First-principles data

At the r2SCAN+rVV10 level, an In4Te3(100) [Pnnm]/BaAgP(0001) [P63/mmc] stack shows an ideal work of separation (W_sep) of 1.06 J/m², a minimum distance across the interface d_min of 2.89 Å and an interface dipole potential step ΔV of 2.82 eV.